DFT results

Within PBEsol, ZrCuPb2 in P4/nmm is found to have an electronic density of states near the Fermi level (within about 0.2 eV) of 0.496 states/eV per atom. CaF$_2$ in Fm-3m ((111)-plane biaxial strain: -0.5%) was studied in r2SCAN, where its electron effective mass m* equals 0.56 m_0. BiFeSe$_3$ in R3m was studied in LAK, where its magnetization M equals 0.62 Bohr magnetons per atom. Within PBEsol, TaSbO5 in I4mm is found to have an electron effective mass m* of 0.92 m_0. ordered NbW$_{0.5}$Mo$_{0.5}$ in Cmm2 (uniaxially strained by +1.6% along [100], zero transverse strain) was studied in PBE, where its mean NN distance equals 2.764 Å, its shortest Mo–neighbor distance in the first coordination shell equals 2.719 Å and its largest Mo–ligand distance in the first coordination shell equals 3.278 Å. InBN2 in P-6m2 was studied in PET-OMAD-S (machine-learned potential), where its elastic stiffness c11 equals -1446 GPa, its elastic stiffness c12 equals 1919 GPa, its elastic stiffness c13 equals 112.5 GPa, its elastic stiffness c33 equals 191.8 GPa and its elastic stiffness c44 equals 87.25 GPa. ZrSe$_2$ in P-3m1 was studied in LDA, where its lowest zone-center optical phonon frequency (negative if imaginary) equals 117.5 cm^-1. Within PBE, SrZrO$_3$ in Pm-3m (at the lattice parameters of SrRuO$_3$) is found to have a calculated lowest direct band-gap energy E$_{dir}$ of 3.630 eV. ordered NaCl$_{0.75}$Br$_{0.25}$ in I4/mmm ((100)-plane biaxial strain: +1.5%) was studied in PW91, where its calculated lowest direct band-gap energy E$_{dir}$ equals 4.647 eV. Within MACE-MPA-0 (machine-learned potential), 14H-SiC is found to have an E$_{form}$ of -0.28 eV atom⁻¹. Experiment gives SiC (phase not stated) a formation enthalpy of -15 kcal/mol (298 K). Within PBE, Ni8As6BiSb in Fmm2 (-3% uniaxial strain along [001]) is found to have a length of lattice vector a of 7.565 Å, a b of 10.34 Å, a unit-cell edge length c of 12.69 Å, a mass per unit volume of 8.364 g/cm3, a mean NN distance of 2.444 Å and a shortest Sb–neighbor distance in the first coordination shell of 2.537 Å. ordered In$_{0.5}$Al$_{0.5}$As$_{0.5}$Sb$_{0.5}$ in Pmm2 ((001)-plane biaxial strain: +0.5%) was studied in HSE06, where its calculated bandgap equals 0.59 eV. Within PBE+D3(BJ), TiPt$_3$S$_6$Se$_2$ in P3m1 ((0001)-plane biaxial strain: -2.4%) is found to have a volume of 18.4 Å³/atom. Within LAK, NbTiO$_4$ in P4/mmm (remark: doubtful: it includes the strain energy of another functional's geometry) is found to have an E$_{form}$ of -2.82 eV atom⁻¹. ordered W$_{0.75}$Mo$_{0.25}$O$_3$ in Pmmm (uniaxial strain ε = -1% along [100]) was studied in PBE, where its largest O–ligand distance in the first coordination shell equals 1.916 Å and its average Poisson strain equals 0.070 %. Within PET-OMat-S (machine-learned potential), Ge$_2$Sb$_2$Se$_2$Te$_3$ in Cm (uniaxially strained by +1.5% along [100], zero transverse strain) is found to have a strain-induced change in total energy of 0.898 meV atom⁻¹ and an axial stress under uniaxial loading (tensile positive) of 0.621 GPa.